DFT results

| Crystal | Space group | Case | Method | Remark | Result |
|---|---|---|---|---|---|
| orthorhombic Al8Ni2Pt3AgIr2 | Amm2, no. 38 | - | PET-OMat-S (machine-learned potential) | doubtful: it relaxed to a cell whose proportions differ from the given one's by over 8% | arithmetic mean of the Voigt and Reuss shear moduli 48.37 GPa; modulus of elasticity (Hill average) 131.8 GPa; frequency of the highest optical mode at Γ in the computed cell 393.0 1/cm; ΔH_mix relative to IrPt2NiAl4 (I4mm) and IrAg2NiAl4 (I4mm) 11.56 meV/atom; VRH Poisson's ratio 0.362; longitudinal sound velocity v_l (polycrystalline) 4.652 km s⁻¹ |
| CuZnF5 | C2/c | neutral Zn vacancy, 28-atom cell | HLE16 | not the ground state | net spin magnetic moment per cell 6 μB; maximum site-projected spin moment 0.849 μB |
| tetragonal Zn4Y3Sr | P4/mmm, no. 123 | neutral zinc on the strontium site, calculated in a cell of 32 atoms | HSE03 | - | mean density of states in a window of roughly ±0.4 eV centred on E_F 0.653 states/eV per atom |
| orthorhombic Au6Rh2Ti | Immm, no. 71 | - | PET-OMat-S (machine-learned potential) | - | formation energy per atom -0.14 eV per atom |
| monoclinic Sn3AsTe2 | C2/m, no. 12 | (001) surface, 6.6 Å thick film | vdW-DF3-opt1 | - | mean density of states in a window of roughly ±0.2 eV centred on E_F 0.448 states/eV per atom |
| SrAuP | I-4m2 | - | DFT-PBEsol | - | mean density of states in a window of roughly ±0.4 eV centred on E_F 0.232 states/eV per atom |
| monoclinic TiSTe | P2/m, no. 10 | selenium on the tellurium site, sublattice concentration 1/8 | optPBE-vdW | doubtful: it includes the strain energy of another functional's geometry | energy of substitution -0.62 eV |
| tetragonal GaNi2Si | P4/mmm, no. 123 | - | DFT-r2SCAN | - | mean density of states in a window of roughly ±0.4 eV centred on E_F 0.244 states/eV per atom |
| orthorhombic ZnCd3Te4 | Pmc2_1, no. 26 | - | DFT-r2SCAN | - | volume 33.5 A^3/atom |
| rhombohedral VBaF6 | R-3m, no. 166 | (11-20) surface, 11.1 Å thick film | DFT-HSE06 | - | magnetic moment per atom 0.12 μB/atom |
| hexagonal SnPd2Ca | P6_3/mmc, no. 194 | (10-10) surface, 7.9 Å thick film | SevenNet-0 (machine-learned potential) | - | specific surface energy 0.97 J m⁻² |
| orthorhombic Ga6Ba2SiGe | Amm2, no. 38 | - | DFT-r2SCAN | - | formation energy per atom -0.44 eV per atom |
| PtSiS3 | C2/m | - | rev-vdW-DF2 | - | volume 20.8 A^3/atom |
| ferroelectric NbLiO3 | R3c, no. 161 | silver on the lithium site, sublattice concentration 1/8 | AM05 | doubtful: it includes the strain energy of another functional's geometry | energy of substitution 4.05 eV |
| orthorhombic In2PdZr | Cmcm, no. 63 | - | r²SCAN+SOC | - | volume 20.3 A^3/atom |
| tetragonal NiPt4Co4 | I4/mmm, no. 139 | (110) surface, 11.2 Å thick film | DFT-PBEsol | - | specific surface energy 2.78 J m⁻² |
| monoclinic Hf3Si3N8 | C2, no. 5 | neutral hafnium vacancy (site 1 of 2), calculated in a cell of 28 atoms | DFT-r2SCAN | - | calculated largest energy gap near the Fermi level 0.730 eV; calculated HOMO-LUMO energy gap ΔE_HL 0.730 eV |
| orthorhombic Ge5Si9C2 | Pmm2, no. 25 | neutral silicon vacancy (site 6 of 6), pure-element reservoirs, 32-atom supercell | DFT-HSE06 | doubtful: it includes the strain energy of another functional's geometry | formation energy 3.38 eV |
| 4H-AgI | - | two-dimensional (2D) nanosheet, 4 layers thick | rVV10 | doubtful | VBM depth below vacuum 5.80 eV |
| hexagonal Mo3C2Si | P6_3/mmc, no. 194 | rhenium on the molybdenum site (6-fold site), sublattice concentration 1/24 | DFT-PBEsol | - | energy of substitution 1.57 eV |
| rhombohedral Ti2Si5C7 | R3m, no. 160 | nitrogen on the carbon site (site 6 of 7), 14.3% N-doped | DFT-PBEsol | doubtful | net spin magnetic moment per cell 0.133 μB; maximum site-projected spin moment 0.064 μB |
| tetragonal SnIr4Sr2Sb3 | P-4m2, no. 115 | neutral antimony vacancy (4-fold site), calculated in a cell of 30 atoms | DFT-r2SCAN | - | mean density of states in a window of roughly ±0.4 eV centred on E_F 0.590 states/eV per atom |
| tetragonal Mg3CaBa2 | P4/mmm, no. 123 | zirconium on the calcium site, 11.1% Zr-doped | DFT-r2SCAN | - | mean density of states in a window of roughly ±0.4 eV centred on E_F 0.916 states/eV per atom |
| Be2HgZnTe4 | P3m1 | (11-20) surface, 6.3 Å film | PET-MAD-S 1.6 (machine-learned potential) | - | specific surface energy 0.23 J m⁻² |
| TaTiP2 | Pc | - | SOGGA | doubtful: it includes the strain energy of another functional's geometry | formation energy per atom -1.07 eV per atom |
| tetragonal Ga2PtIrBa | P4/nmm, no. 129 | - | r²SCAN-L | doubtful: it includes the strain energy of another functional's geometry | formation energy per atom -0.73 eV per atom |
| trigonal AlInSbAs | P3m1, no. 156 | (11-20) surface, 8.6 Å thick film | GW (G₀W₀@r²SCAN) | - | calculated lowest direct band-gap energy E_dir 2.304 eV |
| trigonal RuV2 | P-3m1, no. 164 | - | DFT-PBEsol | - | mean density of states in a window of roughly ±0.2 eV centred on E_F 0.743 states/eV per atom; average v_F 4.318 10⁵ m/s; arithmetic mean of the Voigt and Reuss shear moduli 121.0 GPa; modulus of elasticity (Hill average) 313.3 GPa; single-crystal elastic constant C11 419.0 GPa; single-crystal elastic constant C12 195.3 GPa |
| rhombohedral MoGeO2 | R-3m, no. 166 | (11-20) surface, 5.6 Å thick film | DFT-r2SCAN | - | specific surface energy 0.94 J m⁻² |
| tetragonal Al4InP2As3 | I-4m2, no. 119 | neutral aluminum on the arsenic site (next to 4 Al), calculated in a cell of 30 atoms | DD-r²SCANH | doubtful | calculated largest energy gap near the Fermi level 0.601 eV |
| orthorhombic SnNb6GeC2 | Amm2, no. 38 | - | MS-B86bl | - | volume 15.4 A^3/atom |
| rhombohedral AlGa3As3Sb | R3m, no. 160 | neutral aluminum vacancy (next to 1 As and 3 Sb), pure-element reservoirs, 48-atom supercell | rev-vdW-DF2 | doubtful: it includes the strain energy of another functional's geometry | formation energy 1.19 eV |